Ba3Si2O7 (#14) by DFT (r2SCAN) → B0 65 GPa
NaCo2Si4 (#166) by DFT (r2SCAN) → shear modulus 28 GPa, Young modulus 73 GPa
Nb4Al (Fmmm), (111) surface by DFT (r2SCAN) → surface energy 2.33 J/m2
ThRh3Au2 (#65) by DFT (r2SCAN) → net magnetization 0.00 μB/atom